Simulation summary

r2SCAN+rVV10 run on CoCl2(10-14) plus one CoCl2 unit, ligand transfer Cl* + Hacac → acac* + HCl, which hands acac to the added Co atom (originally bonded to 4 Cl), lateral cell area of 1.49 nm² finished: d(O–Co) of the new bond in the product = 1.89 angstrom